* Hf2S3Se, sheet, +3% uniaxial strain in its plane, at right angles to a shortest lattice vector: PET-OMat-S+D3(BJ) (machine-learned potential) minimum optical phonon frequency ω_min at the Γ point (imaginary modes negative) 47.93 cm^-1
* In7AlN8 (Cm): MACE-MPA-0+D3(BJ) (machine-learned potential) minimum optical phonon frequency ω_min at the Γ point (imaginary modes negative) 82.89 cm^-1
* SbTaO4 (Cmmm): MACE-MPA-0+D3(BJ) (machine-learned potential) minimum optical phonon frequency ω_min at the Γ point (imaginary modes negative) -117.2 cm^-1
* gallium nitride, (0001) in-plane biaxial strain of -2%: GFN1-xTB (tight binding) minimum optical phonon frequency ω_min at the Γ point (imaginary modes negative) 98.08 cm^-1